Computed values

[DFT-r2SCAN] Co2Fe7 (P-3m1), (01-12) face: surface formation energy = 2.70 J/m²
[DFT-r2SCAN] W4Ta5 (I4/mmm), slab: large: r2SCAN-calculated hydrogen adsorption energy ΔE_H = -1.059 eV
[r2SCANh] TiGa7La24O48 (Cm): formation enthalpy = -3.40 eV atom⁻¹
[RPBE] Ga2Cu9Ca (I4_1/amd), compare: mixture: V_RPBE = 14.86 Å³ per atom, energy of formation E_f at the RPBE level = -0.122 eV atom⁻¹
[DFT-HSE06] W18MnZn17N36 (P-3m1): theoretical band-gap energy = 0.95 eV
[an optimally tuned hybrid (PBE-based, with a spin-orbit correction)] CsK(ClO4)2 (R-3m): theoretical direct–fundamental bandgap difference (optimally tuned hybrid functional) = 0.00 eV
[DFT-HSE06] Ni8Tl7Na8SbF48 (P3): formation enthalpy = -2.32 eV atom⁻¹
[DFT-r2SCAN] Ag4Si (I4/m): V/N = 16.8 Å³ per atom
[the study of adsorption in HSE06 (starting from r2SCAN+rVV10's structures)] Bi3SbTe6 (R3m), (11-20) surface, slab: large: ΔE_ads(CO) at the HSE06 level = -0.03 eV
[DFT-r2SCAN] NdCu4Al8 (I4/mmm): shear elastic modulus = 73 GPa, Young modulus = 181 GPa
[DFT-r2SCAN] Cu7Nb6 (R-3m): formation enthalpy = 0.02 eV atom⁻¹
[DFT-r2SCAN] MnAl12 (Im-3): shear elastic modulus = 66 GPa, Young modulus = 156 GPa